Sc2GaF9 (P-3m1, trigonal), -2.4% strain applied along the [0001] axis / HSE (remark: doubtful) / hole effective mass mh* harmonically averaged over directions 3.045 m0
B2Al4As5P (P3m1, trigonal) / optB88-vdW / hole effective mass mh* harmonically averaged over directions 0.267 m0
C6H8O4 (P1, triclinic), at p = 3 GPa / rVV10 (remark: doubtful) / hole effective mass mh* harmonically averaged over directions 4.029 m0
Ca2BiNbO6 (C2/m, monoclinic), -2% strain applied along the [010] axis / mBEEF / hole effective mass mh* harmonically averaged over directions 0.515 m0